First-principles data

Within HSE06 ΔSCF on r2SCAN geometries, Na on Al's site in α-Al2O3 (R-3c) (charge -2, atom: Al with 6 O at 1.89 to 1.93 Å, 2.7 Å from the defect) (remark: such values missed their lab check, which had only other elements) is found to have an Al 2p core-level shift relative to the perfect crystal of -1.14 eV.

Ge on Al's site next to a vacancy of N in wurtzite AlN (P63mc) (charge 0, atom: Al with 3 N at 1.89 to 1.91 Å, 1.8 Å from the defect) was studied in r2SCAN ΔSCF (remark: such values missed their lab check, which had only other elements), where its Al 2p core-level shift relative to the perfect crystal equals -0.18 eV, its initial-state contribution to the Al 2p core-level shift relative to the perfect crystal equals 0.41 eV and its core-hole screening component of the aluminum 2p XPS chemical shift vs. the defect-free crystal equals -0.59 eV.